Task: estimate the rev-vdW-DF2 result for Ta(CH3)3Cl2* → Ta(CH2)(CH3)2Cl2* + H* on Ta-precovered, Al-terminated Al3Ta(110) (17.9 Ta/nm²) (surface cell area 1.4 nm²).
Answer: r(C···H) of the scissile bond in the transition structure 1.54 Å, magnitude of the TS imaginary frequency with the slab atoms held fixed 1031 1/cm, q_Bader(ads) at the TS -1.94 e and ΔZPE‡ (forward) -0.14 eV

Q: What does ωB97M-V//ωB97X-D3(BJ) give for the gas-phase silylation Rh(hfac)(CO)2 + SiHCl3 → Rh(SiCl3)(CO)2 + Hhfac (Hhfac: hexafluoroacetylacetone (enol), hfac: hexafluoroacetylacetonate) (remark: not checked against measurements)?
A: The enthalpy of the singlet transition state for step 1 of 2 relative to the separated reactants at 298 K is 56.1 kJ mol⁻¹.

Q: What does PBEsol ΔSCF on r2SCAN+rVV10 geometries give for an F atom (bonded to Si; F-Si 1.63 Å) of intact adsorbed SiF4 on pristine (-111) facet of m-HfO2 (at a coverage of 0.76/nm²) (remark: its lab check passed, but had no case like this; at best metastable, as a reacted form is lower)?
A: The BE(F 1s) relative to E_vac of the surface prior to adsorption (single-line experimental calibration) is 690.68 eV.

Q: What does r2SCAN+rVV10//rev-vdW-DF2 give for C2(ads) on CHC-precovered Rh(111) with a CHC areal density of 3.0 × 10^14 cm⁻² (surface cell area 1.01 nm²) (remark: the same calculation in rev-vdW-DF2 missed its lab check on clean surfaces; the slab's lower magnetic state isn't used)?
A: The formation energy w.r.t. CH4(g) + H2(g) is 4.02 eV and the ΔE_ads relative to the clean surface (positive = weaker adsorption) is 0.32 eV.

Q: What does LAK on r2SCAN geometries give for AlP:Te (F-43m, [Te] = 1.5×10²¹ cm⁻³, 6.25% of the P sublattice) (periodic charge-neutral doping, pristine r2SCAN lattice constants, SOC not included) (remark: the same calculation in HSE06 missed its lab check)?
A: The Fermi energy measured from the top of the valence band is 2.789 eV, the m*_opt (electrons) is 0.462 m_0 and the unscreened plasma frequency is 2.13 eV.

Task: estimate the r2SCAN+rVV10 result for Br-adsorbed ZrN(100) (θ = 7.2 Br/nm², initially adsorbate-free surface) (0.84 nm² surface cell).
Answer: number of cleaved back bonds in the supercell 0

Task: estimate the LDA result for ZB AlN containing 12.5% magnesium and 4.17% tungsten (cation basis) (zero pressure, one Al40Mg6W2N48 SQS) (remark: not checked against measurements).
Answer: unit-cell dimension a 4.400 Å

Task: estimate the r²SCAN result for an O atom (bonded to 3 Ga and 1 Zn; 2.76 Å from the defect) at interstitial H (charge +1; as a hydroxyl; nearest metals Ga at 2.4 Å, Ga at 2.5 Å, Zn at 2.5 Å, Ga at 2.6 Å and Ga at 3.4 Å) in amorphous GaZnO_x (Ga/Zn = 2/1) (remark: such values missed their lab check; a learned potential made the glass; includes a lasting rearrangement of the glass).
Answer: oxygen-17 quadrupolar coupling C_Q -1.96 MHz and asymmetry parameter η of the electric field gradient tensor 0.27

Task: estimate the rev-vdW-DF2 result for Pt in place of one Mo atom 1.7 Å below the Si-terminated hexagonal MoSi2(10-11) surface.
Answer: vertical offset of Pt above the highest atoms of the clean substrate -1.92 Å, off-site displacement of Pt 0.26 Å, Pt–Si nearest-neighbour distance 2.48 Å, AIM atomic charge q_Pt -1.20 e and maximum relaxation distance of any host atom 0.34 Å

Q: What does r²SCAN give for N on Ge's site at the 90° Shockley partial in Ge (Fd-3m) (Burgers vector 1/6⟨112⟩, line along ⟨110⟩, glide plane (111), core structure: glide set, with the double-period reconstruction, one defect per 16.1 Å of line)?
A: The shortest bond length of N at the dislocation core in the -1 charge state is 1.89 Å, the Löwdin Q(N), core site, charge state -1 is -0.77 e, the distance from the dislocation core center to the most stable site, q = -1 is 4.5 Å and the percentage excess in Voronoi volume, in the pristine core, at its preferred site in charge state -1 is -4.9 %.

Q: What does r²SCAN give for brittle cleavage on a (111) plane containing an interstitial hydrogen layer in iridium (Fm-3m) (31.27 H atoms/nm² (2 per primitive in-plane cell), charge-neutral supercell, cleaved between atomic layers 2.22 Å apart) (remark: the guests by themselves already part the crystal)?
A: The energy per unit area to pull the two half-crystals rigidly apart by 2.2 Å is 0.144 J/m^2 and the unrelaxed W_sep at large separation is 0.156 J/m^2.

Task: estimate the LAK on r2SCAN geometries result for an O atom (bonded to 1 In and 2 Ga at 1.83 to 2.16 Å) in amorphous InGaO_x (In/Ga = 2/1) (pristine structure from quench run 7) (remark: such values missed their lab check; a learned potential made the glass).
Answer: oxygen-17 quadrupolar coupling C_Q 2.05 MHz